formula, space group, functional, RPA formation energy per H atom [eV]
monoclinic BGa3H16Li4, Cm, derived from the RPA on formation and cohesion (on PBEsol's orbitals), -0.23